Calculated properties

Calculations on Ar_Mo at the 71° mixed 1/2⟨111⟩ dislocation in Mo (Im-3m, no. 229) (b = 1/2⟨111⟩, line direction ⟨111⟩, slip plane (110), defect spacing of 8.1 Å along the line) with r2SCAN on PBEsol geometries (remark: this method missed its lab check in other metals) yield a binding energy to the dislocation (positive if they attract) of 2.27 eV.
Calculations on a Sn atom (in C4H12N2Sn; bonded to 2 N, and to 4 O of the surface) of the adsorbed product of the step O-H* + O-Sn(NMe2)3* → (O)2Sn(NMe2)2* + HNMe2 (earlier: Sn(NMe2)4 binds at O-H and loses NMe2 as HNMe2) on hydroxylated β-Ga2O3(010) surface with 5.8 terminal and 5.8 bridging OH groups per nm² (areal coverage of 0.73 per square nanometer) with r2SCAN on r2SCAN+rVV10 geometries (remark: the product may have lower forms) yield a Bader charge of Sn (ground state) of 2.38 e, a Bader charge of Sn (with the core hole, counting its charge) of 2.63 e and an adsorbate's gain of Bader electrons with the core hole (which overstates the charge transfer) of 0.35.
Calculations on NH2NH on CH2CHCH2-precovered Ir(211) (1.8 CH2CHCH2/nm²) (surface cell area 1.09 nm²) with RPBE//rev-vdW-DF2 (remark: the same calculation in rev-vdW-DF2 missed its lab check on clean surfaces) yield a formation energy (against NH3(g) and H2(g)) of 1.31 eV and a change in adsorption energy from the clean surface (positive if weaker) of 0.27 eV.
With DFT-HSE06, we obtain for a vacancy of Ga in zinc-blende GaSb (F-43m) (net spin 2 μB at charge -1 and 1 μB at charge -2) (remark: the spin is unsure; such barriers missed their lab check, and real ones can be far lower) a Marcus capture barrier (electron capture at charge -1) of 0.59 eV and a Marcus capture barrier (hole capture at charge -2) of 0.21 eV.
Calculations on the band of the O-H stretch of weakly hydrogen-bonded OH bonded to Si (2 modes per cell) at the reacting site after the step In-O-H* + HfCl4 → In-O-HfCl3* + HCl (earlier: InMe3 binds at O-H and loses Me as CH4, then H2O replaces the grafted group's Me with OH, releasing CH4 (twice)) on α-cristobalite SiO2(101) with 4.9 single silanols per nm² (1.6 nm² cell) with rev-vdW-DF2 (remark: not checked against measurements; the product may have lower forms) yield an infrared intensity (per cell, field normal to the surface) of 120 km/mol.
With DFT-PBEsol, we obtain for monoclinic (P21/c) ZrO2 with Al on 3.12% of the cation sites and H on 1.56% of the anion sites (stress-free, one quasi-random Zr31AlO63H cell) (remark: not checked against measurements) an energy relative to the polar Pca21 phase of -46.8 meV per formula unit.
Calculations on the band of the bend of OH bonded to two Al (the 2nd highest in wavenumber of 4 such; 2 modes per cell) at the reacting site after the step O-H* + Si(nPr)Cl3 → O-Si(nPr)Cl2* + HCl on hydroxylated α-Al2O3(0001) surface with 15.3 bridging OH groups per nm² (cell area 1.4 nm²) with r2SCAN+rVV10 (remark: such values missed their lab check in r2SCAN+rVV10; the product may have lower forms; less sure, as it couples to atoms that were held) yield a harmonic wavenumber (intensity-weighted mean) of 878 cm-1 and a harmonic wavenumber with D in place of H of 692 cm-1.
With HSE06 ΔSCF, we obtain for an O atom (bonded to 2 Si at 1.60 to 1.70 Å with an angle of 155°; 3.1 Å from the defect's centre; 1.0 Å into the amorphous SiO2 from the interface at the Si face (0001) of 4H-SiC) at an O vacancy with added F (charge -1; 0.8 Å into the amorphous SiO2 from the interface at the Si face (0001) of 4H-SiC) in a stack of SiO2 on the polar faces of 4H-SiC (remark: atoms' shifts narrowly missed their lab check; one small model of the interface; the passivant doesn't stay bonded at the defect) a core-level O 1s binding-energy shift (relative to the mean line inside the amorphous SiO2 without the defect) of -1.74 eV.